- NbAsSe2 [R-3m]: DFT (r2SCAN) enthalpy of formation -0.76 eV/atom
- (10-1) Hf1 S1 Se1 surface [P2/m]: r2SCAN+rVV10 specific surface energy 0.30 J m-2
- Ba1 H3 Li1 [Pm-3m]: DFT (r2SCAN) calculated E_gap 2.89 eV
- WSe2:Nb ([Nb] = 10^20.65 cm⁻³, growth temperature 1100 °C, anion share 0.76): VASP (PBEsol with hybrid band edges) log10 hole carrier concentration (cm-3) 20.65, acceptor transition level relative to the VBM 0.139 eV, thermodynamic supersaturation -0.121 eV
- negatively charged NV center in diamond at a strain of (+2%, +2%, +2%): ΔSCF r2SCAN with Berry-phase dipoles Stark dipole moment along z 1.89 D
- NaCl-type LaS: DFT (PBE) D_calc 5.58 g/cm³, energy above the lowest-energy combination of other phases -270 meV atom⁻¹, cohesion energy 5.82 eV/atom, DOS at E_F 0.63 per eV per atom; vs observed: density = 5.61 g/cm³ (x-ray), cohesive energy = 281.16 kcal/mol
- Si: silicon with 1 P added and 3 Si removed, in charge state +1, structure 5d671c: our DFT code (PBEsol) E − E_start -1.30 eV
- O2 S1 Se1 Sr2 Zn2 [P3m1]: DFT (r2SCAN) calculated E_gap 2.53 eV
- C11b WSi2: DFT (r2SCAN) enthalpy of formation -0.30 eV/atom; vs observed: formation enthalpy = -91.8 kJ/mol
- strained Ru/Co3/Ir1/Cu3 heterostructure (ε = −1.5%): spin-polarised PBEsol electronic work function φ 4.66 eV, capping-layer work of separation W_sep 5.16 J m-2
- ordered Cu2Hg0.5Cd0.5S2 [C2]: DFT (r2SCAN) calculated E_gap 0.09 eV
- ordered Mg0.75Zn0.25O [Pm-3m]: hybrid DFT (HSE06) calculated E_gap 4.21 eV
- (01-18) Ag4 Ba2 Cs1 Pt1 surface [R-3m]: DFT (r2SCAN) vacuum work function 2.71 eV
- MgTe–ZnTe alloy (50% ZnTe) doped with Li to 10^18.3 cm⁻³, grown at 1000 °C, anion share 0.75 and a hydrogen partial pressure of 10^0 bar, with a post-growth anneal at 450 °C: our DFT code (r2SCAN) log10 hole carrier concentration (cm-3) 17.93, acceptor transition level relative to the VBM 0.126 eV, log10 concentration at the solubility limit (at./cm³) 20.87, thermodynamic supersaturation -0.801 eV
- BaBr2·H2O [P2_1/m]: DFT (r2SCAN) net magnetic moment μ 0.00 μB/atom
- In1 Mg2 Nb1 O6 [R3]: DFT (r2SCAN) volume 11.2 Å3/atom
- aragonite-type LaBO3: r2SCAN+rVV10 net magnetic moment μ 0.00 μB/atom
- LiI·H2O [Imma]: DFT (r2SCAN) calculated minimum direct energy gap 4.33 eV
- CsPb2AlTe4 [I-42m]: r2SCAN+rVV10 enthalpy of formation -0.62 eV/atom
- B5 Be1 Mo1 Ta2 [C2]: DFT (r2SCAN) D_calc 10.46 g/cm³, energy above the lowest-energy combination of other phases 72 meV atom⁻¹, cohesion energy 6.83 eV/atom, DOS at E_F 0.31 per eV per atom
- (10-1) Cu2 Ge1 I4 surface [C2/m]: optB86b-vdW specific surface energy 0.22 J m-2
- SnS:Na ([Na] = 10^19.7 cm⁻³, growth temperature 500 °C, anion share 1): HSE (33% exact exchange) with charged-cell correction acceptor transition level relative to the VBM 0.00140 eV
- (111) cubic Rb3Sb surface: r2SCAN+rVV10 specific surface energy 0.25 J m-2
- BaCdZnO3 [C2/m]: DFT (r2SCAN) energy above the lowest-energy combination of other phases 44 meV atom⁻¹
- Ruddlesden-Popper Ba2ZrO4 [I4/mmm]: r2SCAN+rVV10 net magnetic moment μ 0.00 μB/atom
- (102) Cu1 Ge1 P1 Th1 surface [P4/nmm]: DFT (r2SCAN) r2SCAN molecular adsorption energy of NH3 -1.06 eV
- CaPd6Cd [Pmma], interstitial H: DFT (r2SCAN) single-atom hydrogen binding energy in the host 0.55 eV, change in cell volume induced by one extra hydrogen atom 2.2 Å3, net cell magnetic moment change ΔM for one added H atom 0.00 μB
- MgAs2O6 [P-31m]: DFT (PBEsol) net magnetic moment μ 0.00 μB/atom
- CsPaO3 [P63/mmc]: r2SCAN+rVV10 net magnetic moment μ 0.00 μB/atom
- Ba1 K1 Sb1 [P6_3/mmc]: hybrid DFT (HSE06) calculated E_gap 0.80 eV
- wurtzite CuI [P6_3mc]: r2SCAN+rVV10 D_calc 5.91 g/cm³, energy above the lowest-energy combination of other phases 28 meV atom⁻¹, cohesion energy 2.96 eV/atom; vs observed: CuI (F-43m): cohesive energy = 2.65 eV per atom; CuI (marshite, sphalerite type, F-43m): density = 5.71 g/cm³ (299 K, X-ray diffraction)
- Os1 P4 Si4 [P1]: r2SCAN+rVV10 D_calc 4.69 g/cm³, energy above the lowest-energy combination of other phases -83 meV atom⁻¹, cohesion energy 5.05 eV/atom